Within r2SCAN+rVV10, NH$_{2}$ adsorbed on AlN(0001), F-terminated at θ = 3/4 with respect to top Al (coverage 1.00 per nm², intact) (remark: the slab has an unscreened polarization field; a bond of the surface opens) is found to have a shortest bond from adsorbate N to surface Al of 1.93 Å, a shortest hydrogen bond (N-H···F, from the adsorbate's H to the acceptor) of 2.06 Å and a largest change in N-H bond length on adsorption of -0.003 Å. CH3NH adsorbed on Al/Cu-terminated η2-CuAl(001) (axes b < c < a) was studied in rev-vdW-DF2, where its shortest bond from adsorbate N to surface Al equals 2.05 Å, its C-H bond length within the adsorbate equals 1.10 Å, its C-N bond length within the adsorbate equals 1.48 Å and its N-H bond length within the adsorbate equals 1.03 Å. Within rev-vdW-DF2, W(NtBu)2(NMe2)2 adsorbed on bare Al(111) (coverage 0.69 per nm², intact) is found to have a shortest bond from adsorbate N to surface Al of 2.04 Å.